According to PBEsol, the (110) facet of Co$_2$AlSi [#123] (slab thickness = 7.6 Å) has a surface energy γ of 2.15 J m⁻². According to PBEsol, the (001) facet of Ta$_4$Nb [#87] (slab thickness = 11.5 Å) has a surface energy γ of 2.80 J m⁻². At the HSE06 level, the (001) facet of BaIn$_2$Ir$_4$Sn$_4$ [#121] (slab thickness = 9.6 Å) (remark: doubtful: it includes the strain energy of another functional's geometry) shows a surface energy γ of 1.38 J m⁻². At the r2SCAN level, the (110) facet of BiO$_2$ [#15] (slab thickness = 15.4 Å) shows a surface energy γ of 1.03 J m⁻². At the HSE06 level, the (110) facet of Zr$_2$Ni$_2$GaSb [#122] (slab thickness = 8.4 Å) (remark: doubtful: it includes the strain energy of another functional's geometry) shows a surface energy γ of 2.00 J m⁻². According to HSE06, the (100) facet of SrO$_3$ [#41] (slab thickness = 8.8 Å) has a surface energy γ of 0.49 J m⁻². According to r2SCAN+SOC, the (010) surface of SrCa5Zn6 [Cmmm] (7.8 Å film) (remark: doubtful: it includes the strain energy of another functional's geometry) has a surface energy γ of 0.77 J m⁻². At the HSE06 level, the (100) facet of Au$_2$Cu$_8$Ge [#12] (slab thickness = 12.6 Å) (remark: doubtful: it includes the strain energy of another functional's geometry) shows a surface energy γ of 1.08 J m⁻². According to SG4, the (110) facet of ScTiCu$_4$Al$_2$ [#141] (slab thickness = 10.7 Å) (remark: doubtful: it includes the strain energy of another functional's geometry) has a surface energy γ of 1.93 J m⁻². According to r2SCAN, the (110) surface of Ti2Pd3Ag [P4/mmm] (8.0 Å film) (remark: doubtful: it includes the strain energy of another functional's geometry) has a surface energy γ of 1.68 J m⁻². At the EAM (force field) level, the (10$\bar{1}$0) facet of TiTaAl [#194] (slab thickness = 11.8 Å) shows a surface energy γ of 1.27 J m⁻². At the SOGGA level, the (010) facet of MnZnF$_4$ [#14] (slab thickness = 4.8 Å) (remark: not the ground state; doubtful: it includes the strain energy of another functional's geometry) shows a surface energy γ of 0.49 J m⁻².